DFT results

Task: estimate the HSE06 result for vanadium (V, which isn't a vacancy) on B's site in BN (space group F-43m) (charge -1, spin 3/2, about C3v symmetry, nucleus: B with 4 N at 1.51 to 1.59 Å, 2.6 Å from the atom with the most spin, mean of 6 alike).
Answer: ¹¹B quadrupolar coupling constant C_Q -0.51 MHz, quadrupole asymmetry parameter 0.89, Voronoi spin population of the atom 0.018 electrons, s-orbital spin population in the atom's PAW sphere 0.003 electrons and l = 1 component of the spin population in the atom's PAW sphere 0.007 electrons